Computed values

## CuPb2 (No. 136)
DFT (r2SCAN) results
width of the spectral range with hyperbolic behavior: 0.00 eV
chroma C*: 3
lightness L*: 90
a* (+ red, − green): -2
b*: 3
smallest principal value of ħω_p: 6.58 eV

## YGe2 (Cmcm)
DFT (r2SCAN) results
width of the spectral range with hyperbolic behavior: 0.00 eV
chroma C*: 5
lightness L*: 75
a* (+ red, − green): 4
b*: 3
smallest principal value of ħω_p: 2.83 eV

## La4MgRu (F-43m)
DFT (r2SCAN) results
width of the spectral range with hyperbolic behavior: 0.00 eV
chroma C*: 4
lightness L*: 83
a* (+ red, − green): 1
b*: 4
smallest principal value of ħω_p: 1.28 eV

## Ga8Ge (No. 69)
DFT (r2SCAN) results
width of the spectral range with hyperbolic behavior: 0.00 eV
chroma C*: 1
lightness L*: 95
a* (+ red, − green): 0.00
b*: 0.0
smallest principal value of ħω_p: 9.03 eV

## AlTeZr (No. 129)
r2SCAN+rVV10 results
width of the spectral range with hyperbolic behavior: 0.00 eV
chroma C*: 2
lightness L*: 69
a* (+ red, − green): -1
b*: -2
smallest principal value of ħω_p: 2.67 eV